Simulation summary

amorphous SiO2 with 4.1 OH per nm², band of the O-H stretch of hydrogen-bonded OH bonded to Si (the higher in wavenumber of 2 such; one mode per cell) at the reacting site before the step O-H* + SiMe3(OEt) → O-SiMe2(OEt)* + CH4, 1.5 nm² cell
functional: GGA-PBEsol
remark: not checked against measurements; one small patch, and a learned potential made the glass
infrared intensity (per cell, field normal to the surface): 12 km/mol